Simulation summary

Q: What does r2SCAN meta-GGA give for a neutral H interstitial defect (H_i) in rhombohedral ordered PbS0.125Se0.375Te0.5 (R-3m) (32-atom cell, μ_i = μ_i(pure element))?
A: The formation energy E_f is 1.32 eV.

Q: What does r²SCAN+SOC give for a neutral Tl-on-Sc antisite in Sc3TlB (Pm-3m) (35-atom cell, from the pure elements) (remark: doubtful: it includes the strain energy of another functional's geometry)?
A: The formation energy E_f is 1.14 eV.

Task: estimate the PET-OMat-S (machine-learned potential) result for a neutral vacancy on the Zn sublattice (VZn) in tetragonal BeMgO4Zn2 (I-42m) (40-atom cell, μ_i = μ_i(pure element)).
Answer: formation energy E_f 5.14 eV

Task: estimate the r2SCAN meta-GGA result for a neutral vacancy on the Ni sublattice (VNi) in tetragonal FeGaNbNi (I-4m2) (32-atom cell, μ_i = μ_i(pure element)).
Answer: formation energy E_f 1.10 eV